Computed values

DFT (r2SCAN) run on monoclinic Ba4 I2 Pb1 Se1 [P2/m, no. 10], biaxial ε_∥ = -1.5%, (001) plane finished: optical reflectance for 589 nm light = 23.58 %, refractive index at 589 nm = 2.496, 589 nm extinction coefficient = 0.918, refractive index at 193 nm = 1.751, 193 nm extinction coefficient = 1.392
mBEEF run on ε-W2C finished: optical reflectance for 589 nm light = 51.81 %, refractive index at 589 nm = 3.401, 589 nm extinction coefficient = 2.977, refractive index at 193 nm = 2.240, 193 nm extinction coefficient = 2.282
DFT (r2SCAN) run on Ni5TlAs [P4/mmm], on the lattice of Ni5AlAs finished: optical reflectance for 589 nm light = 62.67 %, refractive index at 589 nm = 2.301, 589 nm extinction coefficient = 3.709, refractive index at 193 nm = 1.823, 193 nm extinction coefficient = 1.536
DFT (r2SCAN) run on In2AlBSb4 [Amm2] finished: optical reflectance for 589 nm light = 37.92 %, refractive index at 589 nm = 3.997, 589 nm extinction coefficient = 0.885, refractive index at 193 nm = 0.885, 193 nm extinction coefficient = 2.264